First-principles data

4H-silicon carbide, Mg–P complex (Mg_Si–P_Si), 4H polytype, charge 0, spin 1/2, on the quasi-cubic site of Si and the quasi-cubic site of Si, about C1 symmetry, nucleus: C with 4 Si at 1.88 to 1.90 Å, 2.87 Å from the atom with the most spin | DFT-HSE06 | A_iso(¹³C): 15.9 MHz | dipolar ¹³C hyperfine coupling constant T (A∥ = a_iso + 2T): 6.36 MHz | Voronoi spin population of the atom: 0.057 electrons | s-projected spin magnetization within the atom's PAW sphere: 0.003 electrons | PAW-sphere p spin population of the atom: 0.034 electrons
carbon (C) in #227, substitutional Ir, charge 0, spin 1/2, about C3v symmetry, nucleus: C with 4 C at 1.49 to 1.56 Å, 2.69 Å from the atom with the most spin, mean of 3 alike | DFT-HSE06 | A_iso(¹³C): 14.5 MHz | dipolar ¹³C hyperfine coupling constant T (A∥ = a_iso + 2T): 1.70 MHz | Voronoi spin population of the atom: 0.021 electrons | s-projected spin magnetization within the atom's PAW sphere: 0.002 electrons | PAW-sphere p spin population of the atom: 0.005 electrons